With r2SCAN+rVV10 shifted to the HSE06 gap, we obtain for Cs2ClF in No. 166 a refractive index at 589 nm (E ⊥ c) of 1.59 and a nc(589 nm) of 1.61.
With r2SCAN+rVV10, we obtain for InPdCa2 in No. 160 an absolute value of the nuclear quadrupole coupling constant of indium of 178 MHz and a highest NQR transition frequency for In of 29.7 MHz.
With r2SCAN, we obtain for Rh3ScB4 in No. 176 an imaginary part of the interband dielectric function at 3 eV of 25 and an imaginary part of the interband dielectric function at 5 eV of 9.4.
Calculations on Tl3Cd2SnF9 in P-3m1 with r2SCAN yield a volume of 18.3 Å³/atom.
Calculations on C18H14N4OS in No. 4 with r2SCAN+rVV10 yield an energy spacing of the two uppermost valence bands of 0.00 eV.
Calculations on SrZrO3 (strontium zirconate) in No. 127 with r2SCAN shifted to the HSE06 gap yield an optical absorption edge at 1 μm⁻¹ (direct transitions only) of 5.25 eV, a calculated absorption threshold measured from the band-gap energy of 0.43 eV, an optical absorption edge at 10 μm⁻¹ (direct transitions only) of 5.71 eV, a direct absorption coefficient at 589 nm of 0.00 per μm and a maximum theoretical PV efficiency for a 0.5-micrometer-thick absorber (direct absorption only) of 0.0 %.
Calculations on NdCrO3 (neodymium chromite) in No. 62 with r2SCAN+U yield a zz component of the Cr electric-field-gradient tensor in its principal axis system of 0.29 ×10²¹ V/m², a Cr quadrupolar asymmetry parameter ηQ of 0.65, an absolute value of the nuclear quadrupole coupling constant of chromium of 1.07 MHz and a highest NQR transition frequency for Cr of 0.570 MHz.
With r2SCAN+rVV10, we obtain for In2BaP2 in No. 11 a hole mass 17° off [10−1] of 0.47 m_0, a hole mass along the b-axis of 0.68 m_0 and a hole mass 2° off [101] of 1.3 m_0.
Calculations on Sr6P2NBr3 in No. 12 with r2SCAN+rVV10 yield a volume of 28.9 Å³/atom.
With r2SCAN+rVV10, we obtain for C10H12ClN3O in No. 2 a me* of 6.60 m_0.
With r2SCAN, we obtain for NpPbRb2O6 in No. 225 a formation energy per atom of -2.16 eV per atom.
With r2SCAN, we obtain for TaHf5C6 in No. 12 a modulus of rigidity of 210 GPa, a Young's modulus (Y) of 498 GPa, a Poisson ratio (ν) of 0.18, a ρ of 13 g/cm3, a K of 262 GPa and a universal elastic anisotropy (AU) of 0.01.